With harmonic transition-state theory on rev-vdW-DF2, we obtain for CH<sub>3</sub>CH(ads) → CH<sub>3</sub>C(ads) + H(ads) on Si-terminated IrSi(011) (axes b < a < c) (remark: this method missed its lab check on barriers) a lg(k<sub>fwd</sub>/s⁻¹) at 200 °C of 2.3, a lg(k<sub>fwd</sub>/s⁻¹) at 300 °C of 4.2, a lg(k<sub>fwd</sub>/s⁻¹) at 400 °C of 5.6 and a base-10 logarithm of the per-site reverse rate constant in s⁻¹ at 300 °C and unit coverages of 7.2.
With harmonic transition-state theory on optB88-vdW//rev-vdW-DF2, we obtain for the reaction CNH* → CN* + H* on Si-terminated tetragonal MoSi2(112) (remark: the same calculation in rev-vdW-DF2 missed its lab check on barriers) a lg(k<sub>fwd</sub>/s⁻¹) at 200 °C of 4.0, a lg(k<sub>fwd</sub>/s⁻¹) at 300 °C of 5.9, a lg(k<sub>fwd</sub>/s⁻¹) at 400 °C of 7.2 and a base-10 logarithm of the per-site reverse rate constant in s⁻¹ at 300 °C and unit coverages of 0.4.